Calculations on an O atom (neighbours Zn at 1.98 Å (which has 4 O), Zn at 2.00 Å (4 O), In at 2.17 Å (6 O), In at 2.22 Å (5 O); 2.65 Å from the defect) at interstitial H (charge -1; as H on metal; nearest metals In at 1.8 Å, Ga at 2.2 Å, Ga at 2.7 Å, Zn at 3.1 Å and In at 3.1 Å) in a-InGaZnO (In:Ga:Zn = 1:2:1) with HSE06 on r²SCAN geometries (remark: such values missed their lab check; a learned potential made the glass; usually not the lowest form at this charge) yield a quadrupole coupling C_Q of ¹⁷O of 2.81 MHz and a field-gradient asymmetry η of 0.34.

With HSE06 on r²SCAN geometries, we obtain for an O atom (bonded to 4 In; 3.00 Å from the defect) at an O vacancy (charge 0; the missing O was bonded to 3 In; nearest metals In at 1.4 Å, In at 2.1 Å, In at 2.2 Å, In at 3.2 Å and In at 3.6 Å) in amorphous In-Ga-Zn oxide (In:Ga:Zn = 10:1:1) (remark: such values missed their lab check; a learned potential made the glass) a quadrupole coupling C_Q of ¹⁷O of -1.37 MHz.

With LAK on r²SCAN geometries, we obtain for an O atom (bonded to 2 In and 1 Ga at 1.84 to 2.10 Å) in a-InGaZnO (In:Ga:Zn = 3:1:2) (defect-free quenched configuration #4) (remark: such values missed their lab check; a learned potential made the glass) a quadrupole coupling C_Q of ¹⁷O of 4.55 MHz.

Calculations on an O atom (bonded to 2 In, 1 Ga and 1 Zn; to 1 In, 1 Ga and 1 Zn without the defect; 2.44 Å from the defect) at interstitial H (charge -1; as H on metal; nearest metals In at 1.8 Å, Zn at 1.9 Å, Zn at 2.1 Å, Zn at 2.3 Å and In at 3.2 Å) in amorphous InGaZnO$_4$ generated with a cooling rate of 3 K/ps with HSE06 on r²SCAN geometries (remark: such values missed their lab check; a learned potential made the glass; usually not the lowest form at this charge; includes a lasting rearrangement of the glass) yield a quadrupole coupling C_Q of ¹⁷O of 4.07 MHz.